Calculated properties

With r2SCAN, we obtain for the Ca3PbTi8F40 (010) surface (#8) a specific surface energy of 0.25 J/m².

With r2SCAN, we obtain for TaCo4Al3 (I4/mmm) a B0 of 198 GPa.

With HSE06, we obtain for Mg4Hg11MoSe16 (#42) a theoretical bandgap of 0.00 eV.

With HSE06, we obtain for RbTiNbO5 (Pnma) a theoretical direct band gap of 4.61 eV and a theoretical Eg^SOC of 4.42 eV.

With r2SCAN, we obtain for In17CrMo3O36 (#1) a rigidity modulus of 56 GPa and an E-modulus of 150 GPa.

Calculations on V_O⁰ in Ra5Nb5O17 (#71) (at the O-rich extreme) with r2SCAN yield an E_f of 4.79 eV.

With r2SCAN+U, we obtain for ErCrF6 (#225) a rigidity modulus of 44 GPa and an E-modulus of 115 GPa.

Calculations on Sc2SiSe (#141) with r2SCAN+rVV10 yield a formation energy from the elements of -1.34 eV per atom.